petedunnite (CaZnSi2O6), hole transport by HSE06 + SOC → Seebeck coefficient at 600 K and a carrier concentration of 1e+18 cm⁻³ 749 uV/K, Seebeck coefficient at 600 K and a carrier concentration of 1e+19 cm⁻³ 551 uV/K, Seebeck coefficient at 600 K and a carrier concentration of 1e+20 cm⁻³ 353 uV/K, Seebeck coefficient at 600 K and a carrier concentration of 1e+21 cm⁻³ 164 uV/K
TiCo3Ir2Al2 [#115] by r2SCAN → principal component of the electric field gradient at the iridium site 4.67 ×10²¹ V/m², asymmetry parameter η of the Ir EFG tensor 0.36, size of the Ir NMR quadrupolar coupling CQ 92.2 MHz, highest NQR transition frequency for Ir 47.1 MHz
RbTlFe2I8 [#12] by r2SCAN+U+rVV10 → magnetic moment per atom 0.00 μB per atom
LaCeCd2As2O2 [#99] by r2SCAN → onset of opposite-spin states below the top of the valence band 0.68 eV, opposite-spin conduction band edge above the CBM 0.33 eV
MgCN2 [#122], at a temperature of 300 K by r2SCAN → cutoff frequency for 90% of the phonon heat transport in 100 nm grains 277 cm^-1
Pd9AuAl2 [#123], recoil-free γ-ray resonance absorption by gold-197 by r2SCAN → quadrupolar splitting for Au 0.38 mm/s, principal component of the electric field gradient at the gold site 3.61 ×10²¹ V/m², asymmetry parameter η of the Au EFG tensor 0.00
W2MoS6 [#156], electron transport by r2SCAN + SOC (remark: The undoped crystal's own electrons and holes change the coefficient by 10 μV/K or more up to 10¹⁸ per cm³ at 900 K, and the second set's often at heavier doping and lower temperature too. Those values hang on the gap, and on giving electrons and holes the same relaxation time. r2SCAN usually makes a gap too narrow. HSE06 gives these bands a gap of 1.35 eV) → maximum power factor divided by relaxation time at 300 K with a Seebeck coefficient magnitude of at least 100 μV/K 7.8 ×10¹⁰ W/(m K² s)
film of TaN(10-10) (P-62m) on InSe(0001) (P63/mmc) by r2SCAN+rVV10 (remark: this method failed a lab check: work of separation) → ideal work of separation 1.10 J/m²
La3CoBi [#65] by r2SCAN+rVV10 → magnetic moment per atom 0.00 μB per atom
BaAu2SnTe4 [#23], recoil-free γ-ray resonance absorption by gold-197 by r2SCAN+rVV10 → quadrupolar splitting for Au -3.95 mm/s, principal component of the electric field gradient at the gold site -37.1 ×10²¹ V/m², asymmetry parameter η of the Au EFG tensor 0.17
Ca2CuAu [#11] by r2SCAN → size of the Au NMR quadrupolar coupling CQ 200 MHz, highest NQR transition frequency for Au 108 MHz
IrSb2 [#14], substitutional O impurity at the Sb site, 4e (0.16, 0.64, 0.32) by HSE06 → ε(1-/1+) − Ev 0.16 eV, Ec − ε(1-/1+) 0.60 eV